aniline adsorbed on bare zinc-blende ZnS(110) (coverage 0.82 per nm², intact) was studied in r2SCAN+rVV10, where its shortest bond from adsorbate N to surface Zn equals 2.17 Å, its shortest hydrogen bond (N-H···S, from the adsorbate's H to the acceptor) equals 2.51 Å, its largest change in C-N bond length on adsorption equals 0.041 Å, its largest change in N-H bond length on adsorption equals 0.015 Å and its largest change in C-C bond length on adsorption equals -0.011 Å.